compound; symmetry; system; theory; transition-state energy ETS for dissociative adsorption of H₂O (ML force field for both relaxation and energies) [eV]; E_ads(H₂O, molecular) (MLIP energies and geometries) [eV]; E_ads(dissociated H₂O, adjacent fragments, MLIP//MLIP) [eV]
CoRuP; Pnma; (210) surface; PET-MAD; 0.27; -0.57; -0.12